Computed values

## structurally distorted (100)-oriented cubic TaN with a bare surface, surface Ta atom (bonded to 5 N, and to Si of the adsorbate; 0.5 Å below the adsorbate-free surface's top heavy atom) beside reacted SiI4 (split into I2Si (on Ta) and 2 × I (on Ta)), surface coverage 0.65 nm⁻²
r2SCAN ΔSCF on r2SCAN+rVV10 geometries results
remark: its lab check passed, but had no case like this; the thin slab distorts; the surface is metastable, as it has a lower form; the slab is probably too thin, so it may be 0.4 eV off; its calibration, in a metal, may not carry over; other products may be lower
core-level Ta 4f7/2 binding energy (from the Fermi level, calibrated to one measured line): 23.58 eV

## bare Ta(110), surface Ta atom (bonded to H and 10 Ta, and to C and Ga of the adsorbate; 0.1 Å above the adsorbate-free surface's top heavy atom) beside reacted GaEt3 (split into C2H5Ga (on Ta), C2H5 (on Ta), C2H4 (on Ta) and H (on Ta)), coverage 0.81 per nm²
RPBE ΔSCF on r2SCAN+rVV10 geometries results
remark: its lab check passed, but had no case like this; other products may be lower
core-level Ta 4f7/2 binding energy (from the Fermi level, calibrated to one measured line): 22.07 eV
core-level Ta 4f7/2 binding-energy shift (relative to the substrate's own line): 0.50 eV